Calculated properties

MgZr2Ti in P4/mmm, (110) surface, 4.3 Å film by HISS => computed band gap 0.00 eV
ZrPo in P63/mmc, (10-10) surface, 16.3 Å film by HSE06 hybrid DFT => computed band gap 0.00 eV
BiAuTe₃ in No. 36 by mBJ => computed band gap 0.44 eV
AlRu₃Nb₂ in No. 123, (110) facet, 4.4 Å thick film by WC => computed band gap 0.00 eV
ZnCo₃ in No. 187 by DFT (PBEsol) => computed band gap 0.00 eV
PtK₂I₂Br₂ in No. 65 by B3LYP => computed band gap 2.51 eV
W₂Ta₂O₁₁ in No. 166, freestanding sheet, layer count 2 by HSE06+D3(BJ) => computed band gap 4.35 eV
V2IrC in R3m by HSE06 hybrid DFT => computed band gap 0.00 eV
Mg2NiS2O2 in Cmmm by PBEsol+SOC => computed band gap 0.00 eV
ScSrAs in No. 129, (100) facet, 10.6 Å thick film by HSE06 hybrid DFT => computed band gap 0.00 eV
MnTlAsI₆ in No. 149, (112̄0) facet, 3.7 Å thick film by r2SCAN meta-GGA => computed band gap 1.80 eV
Ni₄GdAs₂ in No. 136, (100) facet, 7.2 Å thick film by HSE06 hybrid DFT => computed band gap 0.00 eV
monoclinic Y2O3 in C2/m, (001) surface, 5.6 Å film by HISS => computed band gap 2.72 eV; vs experimental value: bulk Y2O3 (Ia-3): band gap = 5.6 eV (approximate)
full-Heusler cesium potassium antimonide, (110) facet, 6.0 Å thick film by SCAN+rVV10 => computed band gap 0.36 eV; vs experimental value: bulk CsK2Sb (Fm-3m): band gap = 1.0 eV
Mg3La3PdAu2 in P-62m, (10-10) surface, 6.7 Å film by HSE06 hybrid DFT => computed band gap 0.00 eV
Ru3CoNi2 in Cm, (010) surface, 7.8 Å film by r2SCAN meta-GGA => computed band gap 0.00 eV
SnCu₂Cl₆ in No. 148, freestanding sheet, layer count 1 by HSEsol => computed band gap 2.41 eV
Rh3Pt7, (100) film, about 14 Å thick ({110} on the underlying cubic axes), with Pd for the outermost Pt by HSE06 hybrid DFT => computed band gap 0.00 eV
Al₄GaIn₃SbAs₇ in No. 6 by r²SCAN50 => computed band gap 2.97 eV
Bi₂BaO₆ in No. 162, (112̄0) facet, 11.2 Å thick film by DFT (PBEsol) => computed band gap 1.07 eV; vs experimental value: bulk Bi2BaO6 (P-31m): optical gap = 2.6 eV (diffuse reflectance)
MnMoTa₂ in No. 123, (110) facet, 6.6 Å thick film by HSE06 hybrid DFT => computed band gap 0.00 eV
HgTl₂Br₄ in No. 12, (001) facet, 7.4 Å thick film by DFT-LDA => computed band gap 2.42 eV
ZnRh₄Sc₂Ge in No. 12 by HISS => computed band gap 0.00 eV
CuRh₃Ti₂, (101̄0) thin film, approx. thickness: 7 Å, orientation: {211} (parent cubic basis) by DFT (PBEsol) => computed band gap 0.00 eV
RbBS₂ in No. 167, (101̄1) facet, 11.2 Å thick film by HISS+SOC => computed band gap 4.00 eV
Pd2In3, (100) film, about 11 Å thick, with Tl for the outermost In by HSE06 hybrid DFT => computed band gap 0.00 eV
TaOI₂ in No. 12, freestanding sheet, layer count 1 by HSE06+D3 => computed band gap 1.85 eV
GaAlTe3 in Cc by sX-LDA => computed band gap 1.11 eV
Ru₃VSi₂ in No. 123, (110) facet, 8.2 Å thick film by DFT (PBEsol) => computed band gap 0.00 eV
CoWP2 in P63/mmc, (11-20) surface, 6.5 Å film by N12 => computed band gap 0.00 eV
VZrHfN₃ in No. 44, (010) facet, 4.4 Å thick film by PBEsol+DMFT => computed band gap 0.00 eV
Cu7Al6 in R-3m, (10-11) surface, 8.3 Å film by DFT (PBEsol) => computed band gap 0.00 eV